DFT results

- otherwise H-covered AlN(0001)-2×2 with N adatoms, reaction NH2* + H* → NH3(g) (recombinative desorption) at an adatom and the nearest rest atom (N-H and Al-NH2), cell area 1.00 nm²: r2SCAN+rVV10 (remark: this method missed its lab check on barriers) activation energy 2.08 eV, back-reaction barrier from the surface-bound products 0.19 eV, overall ΔE‡ including the desorption step (greatest rise from any state to any that follows it) 3.74 eV
- a free-standing (101) film of 8 cation layers cut from polar orthorhombic (Pca21) HfO2, polar axis c, with 3 × (O replaced by NH) on each face per 36 Å² cell: r2SCAN+rVV10 (remark: the same calculation in HSE06 missed its lab check; it may have no barrier to the lower form; sensitive to the arrangement of H; only metastable; the k-mesh can miss a band edge) bulk-referenced ionization potential of the positively polarized surface 4.97 eV, ionization energy (IE) from the bulk VBM at the face with negative polarization charge 6.82 eV
- amorphous indium gallium zinc oxide with an atomic ratio of In:Ga:Zn = 5:1:3, 11 non-hydroxyl O atoms (those within 4 Å of the defect) at interstitial H (charge -1; as a hydroxyl; nearest metals Zn at 2.4 Å, Zn at 2.5 Å, In at 2.5 Å, In at 2.9 Å and In at 3.3 Å): DFT-r2SCAN (remark: not checked against measurements; a learned potential made the glass; it may ionize in a larger cell; metals trap two of the electrons, and in HSE06 such forms are almost never as stable as charge +1; includes a lasting rearrangement of the glass; without the cell's charged background, about 0.2 eV higher per unit of positive charge) average initial-state O 1s BE shift vs. the same atoms in the defect-free cell -0.09 eV
- Ru(0001) surface with a 1/4 ML p(2×2) oxygen adlayer in hcp hollow sites, surface Ru atom (bonded to H and 9 Ru; 1.2 Å below the adsorbate-free surface's top heavy atom; one of 2 alike) beside intact adsorbed SiMe3(NHSiMe3), adsorption density 0.99 nm⁻²: r2SCAN on r2SCAN+rVV10 geometries ground-state q$_{Bader}$(Ru) 0.04 e, Bader charge of Ru with the core hole (hole charge included) -0.24 e
- Ce-doped tetragonal Hf$_{0.5}$Zr$_{0.5}$O$_{2}$ (P42/nmc) with 25% of the cation sites substituted, fully relaxed Hf$_{12}$Zr$_{12}$Ce$_{8}$O$_{64}$ supercell, one special quasi-random structure: DFT-PBEsol (remark: not checked against measurements) average high-frequency dielectric constant ε$_{∞}$ 6.05
- methyl-terminated amorphous SiO$_{2}$ with residual OH (2.8 Si-CH$_{3}$ and 1.4 OH per nm²), a model of SiOCH, reaction O-H* + MoOF4 → O-MoOF3* + HF, 1.45 nm² supercell, gas pressure 10 Pa: transition-state theory on r2SCAN+rVV10 (remark: this method missed its lab check on sticking probabilities; one patch of a glass that a learned potential made; the slab may have a lower form) log10(r$_{net}$ / s⁻¹) per site at 150 °C, competing reactions neglected 0.3, log10(r$_{net}$ / s⁻¹) per site at 250 °C, competing reactions neglected 0.1, log10(r$_{net}$ / s⁻¹) per site at 350 °C, competing reactions neglected 0.0, log10(r$_{net}$ / s⁻¹) per site at 450 °C, competing reactions neglected 0.0
- Y on W's site in amorphous W2N, mean over sites: PBEsol on r2SCAN geometries (remark: not checked against measurements; a learned potential made the glass; some hops differ from the host atom's; sites were chosen for an easy hop of the host's atom) E$_{bind}$ to an adjacent W vacancy (> 0 for attraction) 1.22 eV
- H-terminated Si(110) (apart from the reaction site), cell's unreacted Si-H bonds (9, held in place) around the step Si2H6(g) → Si2H5* + H* (at two bonded surface atoms (bare Ge and bare Ge)), 1.3 nm² surface cell: PBEsol Born charges (remark: not checked against measurements; rough, from few k-points) total IR intensity of their stretching modes before the reaction step (electric field normal to the surface) 66 km/mol
- electron-impact ion-pair formation from gas-phase IrClBr$_{2}$ giving IrBr$_{2}$⁺ and Cl⁻: r2SCAN-D4//ωB97X-D3(BJ) (remark: not checked against measurements; a ground state's spin is unsure) reaction threshold energy from thermochemistry at 0 K 8.60 eV
- clean W(110), reaction C2H5O* → C2H4O + H* at a full inhibitor layer of ethanol (bound by EtOH → C2H5O* + ½ H2; 6.7 per nm²), surface cell area 1.48 nm²: transition-state theory on r2SCAN+rVV10 (remark: this method missed its lab check on layers' densities and losses; with estimated vibrations) log10 A$_{fwd}$ (pre-exponential in s⁻¹, T = 250 °C) 12.9, log10 of the forward reaction rate constant in s⁻¹, T = 250 °C 7.2
- HCl on an initially clean (110) surface of In$_{0.5}$Ga$_{0.5}$As, undissociated, 0.69 molecules/nm²: HSE06-D3//r2SCAN+rVV10 (remark: the same calculation in r2SCAN+rVV10 missed its lab check; the alloy is an ordered stand-in; at best metastable, as a reacted form is lower in r2SCAN+rVV10) E$_{ad}$ (negative values indicate attraction to the surface) -0.55 eV
- amorphous MoO3 with 4.1 OH per nm² (a model of molybdenum's native oxide), HfCl4 adsorbed on a full inhibitor layer of (dimethylamino)trimethylsilane (bound by SiMe3(NMe2) + H* → SiC3H9* + C2H7N; 2.7 per nm²), 1.46 nm² cell: optB88-vdW//r2SCAN+rVV10 (remark: not checked against measurements; one patch of a glass that a learned potential made) ΔE$_{ads}$ for the molecularly adsorbed state (negative = stable) -1.04 eV